| Formula | Case | Method | Remark | Result |
|---|---|---|---|---|
| a-InGaO (In:Ga = 1:5) | O atom (bonded to 3 Ga; 2.67 Å from the defect) at an O vacancy holding one H (charge +1; as H on metal; the missing O was bonded to 3 Ga; nearest metals Ga at 1.5 Å, Ga at 1.9 Å, Ga at 3.4 Å, Ga at 3.6 Å and Ga at 3.6 Å) | LAK on r2SCAN geometries | such values missed their lab check; a learned potential made the glass; includes a lasting rearrangement of the glass | quadrupole coupling C_Q of ¹⁷O 4.81 MHz |
| a-GaZnO (Ga:Zn = 1:5) | O atom (bonded to 1 Ga and 2 Zn; to 1 Ga and 3 Zn without the defect; 3.26 Å from the defect) at an O vacancy holding two H (charge 0; as two H on metals; the missing O was bonded to 2 Ga and 1 Zn; nearest metals Ga at 1.8 Å, Zn at 2.0 Å, Ga at 2.8 Å, Zn at 3.2 Å and Zn at 3.3 Å) | r2SCAN | such values missed their lab check; a learned potential made the glass; includes a lasting rearrangement of the glass | quadrupole coupling C_Q of ¹⁷O 2.95 MHz; field-gradient asymmetry η 0.88 |
| amorphous In-Ga-Zn oxide (In:Ga:Zn = 1:4:1) | O atom (bonded to 2 In, 1 Ga and 1 Zn; 3.15 Å from the defect) at interstitial H (charge -1; as a hydroxyl; nearest metals Ga at 2.4 Å, Ga at 2.6 Å, Zn at 2.7 Å, Ga at 2.8 Å and In at 3.0 Å) | LAK on r2SCAN geometries | such values missed their lab check; a learned potential made the glass; it may ionize in a larger cell; metals trap two of the electrons, and in HSE06 such forms are almost never as stable as charge +1 | quadrupole coupling C_Q of ¹⁷O -3.14 MHz |
| a-InZnO (In:Zn = 5:1) | O atom (bonded to 4 In; 3.46 Å from the defect) at an O vacancy holding two H (charge +2; as one H on metal and a hydroxyl; the missing O was bonded to 2 In and 1 Zn; nearest metals Zn at 1.8 Å, In at 2.2 Å, In at 2.5 Å, In at 3.4 Å and In at 3.4 Å) | LAK on r2SCAN geometries | such values missed their lab check; a learned potential made the glass | quadrupole coupling C_Q of ¹⁷O -1.54 MHz |
| amorphous In-Ga-Zn oxide (In:Ga:Zn = 10:1:1) | O atom (bonded to 2 In and 1 Ga; 2.55 Å from the defect) at an O vacancy holding one H (charge +1; as H on metal; the missing O was bonded to 1 In, 1 Ga and 1 Zn; nearest metals Ga at 1.8 Å, Zn at 2.0 Å, In at 2.2 Å, In at 3.3 Å and In at 3.7 Å) | r2SCAN | such values missed their lab check; a learned potential made the glass; the structure isn't a minimum in HSE06 | quadrupole coupling C_Q of ¹⁷O 4.71 MHz; field-gradient asymmetry η 0.47 |
| amorphous In-Zn oxide (In:Zn = 2:1) | O atom (bonded to 4 In; 3.10 Å from the defect) at interstitial H (charge -1; as H on metal; nearest metals In at 1.8 Å, In at 2.1 Å, In at 2.4 Å, Zn at 3.0 Å and Zn at 3.1 Å) | r2SCAN | such values missed their lab check; a learned potential made the glass; usually not the lowest form at this charge | quadrupole coupling C_Q of ¹⁷O 2.41 MHz; field-gradient asymmetry η 0.11 |
| Ga2O3 with an amorphous structure | O atom (bonded to 3 Ga; 2.07 Å from the defect) at an O vacancy (charge +2; the missing O was bonded to 4 Ga; nearest metals Ga at 2.1 Å, Ga at 2.2 Å, Ga at 2.3 Å, Ga at 2.5 Å and Ga at 3.4 Å) | r2SCAN | such values missed their lab check; a learned potential made the glass | quadrupole coupling C_Q of ¹⁷O 4.82 MHz; field-gradient asymmetry η 0.30 |
| a-InGaZnO4 (low density, 5.24 g/cc) | O atom (neighbours Ga at 1.78 Å (which has 4 O), Ga at 1.89 Å (4 O), Zn at 1.93 Å (4 O); 3.51 Å from the defect) at an O vacancy with one H 4.2 Å away (charge -1; as H on metal; the missing O was bonded to 2 In and 1 Zn; the metals nearest to the vacant site are In at 1.6 Å, In at 1.8 Å, Zn at 2.2 Å, Zn at 2.6 Å and In at 3.4 Å) | HSE06 on r2SCAN geometries | such values missed their lab check; a learned potential made the glass; metals trap two of the electrons, and in HSE06 such forms are almost never as stable as charge +1 | quadrupole coupling C_Q of ¹⁷O 5.34 MHz; field-gradient asymmetry η 0.48 |
| a-GaZnO (Ga:Zn = 2:1) | O atom (neighbours Ga at 1.91 Å (which has 3 O), Zn at 1.94 Å (4 O), Zn at 2.11 Å (4 O), Zn at 2.13 Å (4 O); 2.37 Å from the defect) at an O vacancy (charge 0; the missing O was bonded to 2 Ga and 1 Zn; nearest metals Ga at 1.4 Å, Ga at 1.5 Å, Zn at 2.1 Å, Zn at 3.1 Å and Ga at 3.1 Å) | r2SCAN | such values missed their lab check; a learned potential made the glass | quadrupole coupling C_Q of ¹⁷O 2.10 MHz; field-gradient asymmetry η 0.83 |
| a-GaZnO (Ga:Zn = 1:2) | O atom (bonded to 1 Ga and 3 Zn; 3.19 Å from the defect) at an O vacancy holding one H (charge +1; as H on metal; the missing O was bonded to 4 Zn; nearest metals Zn at 1.7 Å, Zn at 2.0 Å, Zn at 2.2 Å, Zn at 2.7 Å and Zn at 3.2 Å) | HSE06 on r2SCAN geometries | such values missed their lab check; a learned potential made the glass | quadrupole coupling C_Q of ¹⁷O 3.30 MHz |
| a-GaZnO (Ga:Zn = 5:1) | O atom (bonded to 2 Ga and 1 Zn; 2.89 Å from the defect) at interstitial H (charge -1; as H on metal; nearest metals Ga at 1.5 Å, Ga at 2.7 Å, Ga at 2.8 Å, Ga at 3.2 Å and Zn at 3.4 Å) | HSE06 on r2SCAN geometries | such values missed their lab check; a learned potential made the glass; usually not the lowest form at this charge | quadrupole coupling C_Q of ¹⁷O 5.55 MHz |
| a-InGaO (In:Ga = 1:2) | O atom (neighbours Ga at 1.86 Å (which has 4 O), Ga at 1.89 Å (5 O), In at 2.10 Å (5 O); 2.72 Å from the defect) at an O vacancy (charge 0; the missing O was bonded to 2 Ga; nearest metals Ga at 1.6 Å, Ga at 1.7 Å, Ga at 2.6 Å, In at 3.3 Å and In at 3.5 Å) | r2SCAN | such values missed their lab check; a learned potential made the glass | quadrupole coupling C_Q of ¹⁷O 5.45 MHz; field-gradient asymmetry η 0.54 |